First-principles data

Crystal, Space group, Case, Theory, Remark, Result
zinc-blende indium phosphide, -, "Pt on the In site (Pt_{In}), defect charge -1, conc. 1E20 cm-3, temp. 300 K, relaxation-time approx., w/o free-carrier scattering", HSE06 (partly with r2SCAN force constants) + T-matrix and Boltzmann transport, "the same calculation in r2SCAN missed its lab check on dopants that give free carriers; the defect's scattering is probably a little low; rough, as its electronic state depends on the k-points; the force constants are rough", frequency at which the cumulative κ_L reaches 50% of its total 0.90 THz; mean free path below which phonons carry 50% of the heat 550 nm
gaseous AsF5, -, name: arsenic pentafluoride, CCSD(T)//ωB97X-D3(BJ), not checked against measurements, adiabatic ionization energy (cation is a weakly bound complex of fragments) 13.59 eV; E(neutral) − E(anion) with both at the neutral equilibrium geometry 0.34 eV; adiabatic electron affinity 2.39 eV; VDE (anion) 4.31 eV
bare m-ZrO2(-111) surface, -, "ligand transfer O* + SOCl2 → O-SOCl* + Cl*, which hands Cl to a top Zr atom (originally bonded to 6 O), in-plane supercell area: 1.33 nm2", RPBE//r2SCAN+rVV10, not checked against measurements; the ligand ends on another atom, "activation energy E_a, referenced to the adsorbed state 0.10 eV; E_TS − E_separated reactants 0.28 eV; reverse activation energy 1.50 eV; overall energy barrier (largest energy rise from any state to any later state) 0.28 eV"
CaF2-type cobalt disilicide, -, Be on the Co site (Be_{Co}), DFT (PBEsol), not checked against measurements, "principal value of the isotropic elastic dipole tensor, P (positive = expansive) -0.5 eV"
α-cristobalite SiO2(101) terminated by 4.9 non-geminal single silanol groups per nm², -, "reaction O-Si(nPr)Cl2* + H2O → O-SiCl2(OH)* + C3H8 (co-reactant's ligand exchange; following O-H* + Si(nPr)Cl3 → O-Si(nPr)Cl2* + HCl; the grafted Si is bonded to one O of the surface), 1.63 nm² simulation cell", HSE06-D3(BJ)//r2SCAN+rVV10, not checked against measurements, "binding energy before reaction (negative if bound) -0.73 eV; reaction energy from separated reactants to separated products -0.85 eV; E(separated products, best site found) − E(separated reactants) -1.04 eV; ΔE_rxn from the separated reactants to the adsorbed products, prior to desorption -1.13 eV; desorption energy of the gaseous product 0.28 eV"
amorphous Al2O3 with 7.2 OH per nm², -, "pivalic acid adsorbed, 1.11 nm² cell, gas at 10 Pa", transition-state theory on r2SCAN+rVV10, not checked against measurements; includes a surface proton's move; one patch of a glass that a learned potential made; the slab has a lower form, "log10(θ) at adsorption-desorption equilibrium for the intact molecule, 250 °C, reactions ignored -0.1"
NH2⁻ formation from Al(NH2)2 by gas-phase DEA with loss of neutral Al(NH2), -, -, CCSD(T)//ωB97X-D3(BJ), not checked against measurements, thermodynamic threshold (T = 0 K) 1.90 eV
S at the Σ3(110) twist GB in bcc Mo, -, "substitutional at Mo site, 4.75 solute atoms/nm²", LAK + Landauer transport, the same calculation in r2SCAN missed its lab check on pure metals' clean boundaries; the solute changed the boundary's structure; may not be converged, Δγ_GB (specific resistance change from the clean GB) 0.271 fΩ m²; ASR (area-specific resistance) 1.06 fΩ m²; average reflection probability R 54.2 %; areal Landauer conductance 0.5095 ×10¹⁵ S/m²
monoclinic hafnium oxide, -, "Ni on the Hf site (Ni_{Hf}), total magnetization (μB): 1 for q = +1, 2 for q = 0", HSE06 hybrid DFT, "the same atoms are lower as another defect; the spin is unsure; the carrier changes its orbital on the way; the host also self-traps holes; such barriers missed their lab check, and real ones can be far lower", Marcus activation energy for hole capture by the defect in charge state 0 0.05 eV
"Si0.5Ge0.5(100)-(2×1), with one H on each dimer atom, after replacing 6.5 H per nm² by I", -, 1.23 nm² cell, r2SCAN+rVV10, from a provisional projection; one random arrangement of the alloy, "initial average ICOHP of the back bonds to germanium and silicon left intact by the modification, for surface silicon that binds 1 of the introduced iodine atoms -5.32 eV; average ICOHP of intact back bonds to Ge and Si after modification, for surface Si bonded to 1 added I -5.30 eV"
clean tungsten (110) surface, -, "reaction HfCp(NMe2)3 → Hf(C5H5)(NMe2)2* + NMe2* (HfCp(NMe2)3 = (cyclopentadienyl)tris(dimethylamido)hafnium) at a full inhibitor layer of hexanethiol (bound by HexSH → C6H13S* + ½ H2; 6.1 per nm²), at a gas pressure of 10 Pa, in a 1.48 nm² simulation cell", transition-state theory on optB88-vdW//r2SCAN+rVV10, "not checked against measurements; a structure isn't fully relaxed; a surface atom is drawn up, over an unknown barrier; from a constrained structure, not a true saddle; the final products' energy is unknown; with estimated vibrations", "log10 of net reaction events per site per second at 150 °C, disregarding competing reactions -122.1; log10 of net reaction events per site per second at 250 °C, disregarding competing reactions -100.1; log10 of net reaction events per site per second at 350 °C, disregarding competing reactions -85.2"
gaseous LuMe⁺, -, "doublet, cation of: methyllutetium", ωB97X-D3(BJ), -, ZPE correction 0.908 eV; harmonic frequency of the softest vibrational mode 414 cm^-1; highest harmonic frequency 3104 cm^-1
HfCl4 on fluorinated bixbyite In2O3(111) (10.1 F/nm²), -, molecularly adsorbed at 0.56 per nm², r2SCAN+rVV10, one of several forms of this termination; a bond of the surface opens, "slab deformation energy 2.58 eV; adsorbate strain energy (distortion/interaction analysis) 1.62 eV; interaction energy (E_int) of the distorted fragments, adsorbate and surface -6.73 eV; non-local dispersion part of the adsorption energy -0.54 eV; zero-point vibrational energy difference upon adsorption 0.02 eV; ω_max of the adsorbate (harmonic) 377 cm^-1"
"gadolinium–scandium co-doped tetragonal Hf0.5Zr0.5O2 (P42/nmc), on 3.12% and 3.12% of cation sites respectively, with 1.56% of O sites vacant as compensation", -, "unstressed, disorder represented by a single Hf15Zr15GdScO63 quasirandom cell", DFT (PBEsol), the same calculation in r2SCAN+rVV10 missed its lab check; functionals disagree widely, mean static dielectric constant at fixed strain 55.9; lowest principal static dielectric constant at constant strain 20.5; intermediate principal value of the clamped static dielectric tensor 71.2; largest eigenvalue of the static dielectric tensor at fixed strain 76.0
"NH2/NH-terminated β-Si3N4(0001) (6.0 NH2 nm⁻², 6.0 NH nm⁻²)", -, "band of the antisymmetric N-H stretch of NH2 bonded to Hf and Si (mixed with the N-H stretch of weakly hydrogen-bonded NH bonded to two Si; one mode per cell) at the reacting site after the step N-H* + Hf(NEtMe)4 → N-Hf(NEtMe)3* + HNEtMe, slab model with a cell area of 1.5 nm²", DFT (PBEsol), the product may have lower forms, mean bond length ⟨r⟩ of the stretching bonds 1.027 Å
clean Si(001)-(2×1) surface, -, "band of the twist of SiH2 bonded to C and Ge (mixed with the rock of CH3 bonded to Si; one mode per cell) at the reacting site after the step SiH3CH3(g) → SiH2CH3* + H* (at neighbouring atoms of two dimers in one row (bare Ge and bare Ge)), slab model with a cell area of 2.4 nm²", rev-vdW-DF2, the product may have lower forms, harmonic normal-mode frequency 582 cm^-1
BH3* dissociation to BH2* + H* at the (111) surface of copper, -, -, harmonic transition-state theory on optB88-vdW//rev-vdW-DF2, the same calculation in rev-vdW-DF2 missed its lab check on barriers, log10 of the forward rate constant in s⁻¹ at 200 °C 6.9; log10 of the forward rate constant in s⁻¹ at 300 °C 8.0; log10 of the forward rate constant in s⁻¹ at 400 °C 8.8; log10 of the backward rate constant in site⁻¹ s⁻¹ at 300 °C and unit coverages 11.4; log10 of the reaction probability per gas-surface collision at 300 °C 0.0
"amorphous mixed oxide of indium, gallium and zinc in the atomic proportions 2:1:2", -, "Zn atom (bonded to 4 O; 3.30 Å from the defect) at interstitial H (charge -1; as a hydroxyl; nearest metals Zn at 2.4 Å, In at 2.5 Å, Zn at 2.7 Å, Zn at 2.7 Å and In at 2.9 Å)", LAK on r2SCAN geometries, "such values missed their lab check; a learned potential made the glass; metals trap two of the electrons, and in HSE06 such forms are almost never as stable as charge +1; includes a lasting rearrangement of the glass", electric quadrupole interaction constant C_Q(⁶⁷Zn) 29.1 MHz
gas-phase reaction AlMe2(NHiPr) → AlMe2(NH2) + propene, -, -, transition-state theory on PBE0-D3(BJ), not checked against measurements, log10[k∞(200 °C)/s⁻¹] -19.4; log10[k∞(300 °C)/s⁻¹] -13.7; log10[k∞(400 °C)/s⁻¹] -9.6
a-InZnO (In:Zn = 1:3), -, "Zn atom (bonded to 4 O; 2.50 Å from the defect) at interstitial H (charge +1; as a hydroxyl; nearest metals Zn at 2.4 Å, Zn at 2.5 Å, Zn at 2.6 Å, In at 2.7 Å and Zn at 2.8 Å)", r2SCAN meta-GGA, "not checked against measurements; a learned potential made the glass; includes a lasting rearrangement of the glass; without the cell's charged background, about 0.2 eV higher per unit of positive charge; with the core hole its sign may differ", "ΔE_B(Zn 1s, initial state) with respect to the pristine-film Zn average -0.03 eV; initial-state Zn 1s core-level binding energy shift relative to the same atom in the defect-free structure 0.28 eV"
wurtzite gallium nitride, -, "Fe–H complex (Fe_{Ga}–H_{i}), charge 0, spin 2, about Cs symmetry, nucleus: Ga with 4 N at 1.92 to 1.96 Å, 3.25 Å from the atom with the most spin, mean of 2 alike", HSE06 hybrid DFT, the isotropic part lacks core polarization, ⁶⁹Ga A-tensor eigenvalue of least magnitude 14.4 MHz; intermediate-magnitude principal value of the ⁶⁹Ga hyperfine tensor 15.0 MHz; largest-magnitude principal value of the ⁶⁹Ga hyperfine tensor 18.2 MHz
SiBrCl2* → SiBrCl* + Cl* on the Si-terminated (10-11) surface of hexagonal MoSi2, -, -, harmonic transition-state theory on RPBE//rev-vdW-DF2, the surface itself rearranges, log10 of the forward rate constant in s⁻¹ at 200 °C 7.0; log10 of the forward rate constant in s⁻¹ at 300 °C 8.0; log10 of the forward rate constant in s⁻¹ at 400 °C 8.8; log10 of the backward rate constant in site⁻¹ s⁻¹ at 300 °C and unit coverages 3.3
gas-phase reaction WI2 → WI + I, -, -, a collision-limit estimate on ωB97M(2)//PBE0-D3(BJ), not checked against measurements, log10 of an upper bound on the high-pressure rate constant in s⁻¹ at 200 °C -19.1; log10 of an upper bound on the high-pressure rate constant in s⁻¹ at 300 °C -13.1; log10 of an upper bound on the high-pressure rate constant in s⁻¹ at 400 °C -8.8
V_O in a-In-Zn-O (In:Zn = 1:5), -, "simulation cell of 150 atoms, sample ID 5", HISS, a learned potential made the glass; not checked against measurements, "depth of the thermodynamic transition level ε(+2/0) below the CBM, using the most stable site for each charge 0.22 eV"
NbAs, I41md, "free-standing 0.61 nm diameter [110] nanowire, 8 atoms per repeat, as Nb4As4", PBEsol + non-self-consistent spin-orbit coupling on rescaled r2SCAN geometries, partly reconstructed from the ideal cut, Fermi-level DOS per atom 0.319 states/(eV atom)
"bare, unpassivated (001) surface of the C54 polymorph of TiSi2", -, "Cl atom (bonded to Ti of the surface) of reacted MoO2Cl2 (split into ClMoO2 (on Si and Ti) and Cl (on Ti)), coverage 0.64 × 10¹⁴ cm⁻²", RPBE ΔSCF on r2SCAN+rVV10 geometries, "its lab check passed, but had no case like this; the thin slab distorts; the surface is metastable, as it has a lower form; other products may be lower", Cl 2p3/2 XPS peak position on a Fermi-referenced binding-energy scale calibrated with one measured line 198.09 eV
CH3NH2 adsorbed on Al-terminated RuAl(100), -, -, rev-vdW-DF2, this method missed its lab check on binding energies; the program warned about an electronic state, harmonic Gibbs free energy of adsorption at 10 Pa and 200 °C 0.14 eV; harmonic Gibbs free energy of adsorption at 10 Pa and 300 °C 0.38 eV; harmonic Gibbs free energy of adsorption at 10 Pa and 400 °C 0.62 eV
water-induced splitting of the Si–N linkage of Si(NH2)2(OH)-N(SiH3)2 (a molecular model of silicon nitride) in aqueous media, -, "microsolvated by 3 additional waters, in pure water, associative channel", DLPNO-CCSD(T)/CBS//B3LYP-D4 plus ωB97M-V/SMD solvation, "this method missed its lab check; probably overstates the barrier, as another protonated group would leave first; ωB97M-V's Si-N barriers are far below those from measured etch rates", Gibbs energy of activation at 25 °C taken as the largest increase from the reactants or any preceding minimum on or off the reaction path 81.0 kJ/mol; common logarithm of the transition-state theory (TST) rate per bond per second in pure water at 25 °C -1.4
gaseous Hf(NEtMe)2, -, name: bis(ethylmethylamido)hafnium, ωB97M-V//ωB97X-D3(BJ), -, hafnium 6s content of the orbital vacated by vertical electron removal 60 %; hafnium 5d content of the orbital vacated by vertical electron removal 32 %; portion of the vertically ionised orbital falling outside the shells occupied in the free atoms 4 %; hole-orbital RMS radius (vertical ionisation) 1.9 Å
adsorbed CHCO on Ru(10-15), -, -, RPBE//rev-vdW-DF2, the same calculation in rev-vdW-DF2 missed its lab check, formation energy w.r.t. CH4(g) + H2O(g) + H2(g) 2.85 eV
reaction Rh(hfac)* + O* → Rh* + CF3C(O)2CHC(CF3)O* on Rh(111), -, hfac: hexafluoroacetylacetonate, r2SCAN+rVV10//rev-vdW-DF2, this method puts whole depositions too far uphill; the slab's lower magnetic state isn't used, energy of reaction with all species adsorbed separately 0.90 eV
"amorphous mixed oxide of indium, gallium and zinc in the atomic proportions 5:1:3", -, "In atom (bonded to 6 O; 3.79 Å from the defect) at an O vacancy (charge +2; the missing O was bonded to 3 In and 1 Zn; nearest metals In at 2.3 Å, In at 2.7 Å, Zn at 2.7 Å, In at 2.8 Å and In at 3.4 Å)", LAK on r2SCAN geometries, "such values missed their lab check, which had only other elements; a learned potential made the glass; includes a lasting rearrangement of the glass; the sign means little, as η is near 1", indium-115 quadrupolar coupling C_Q 74 MHz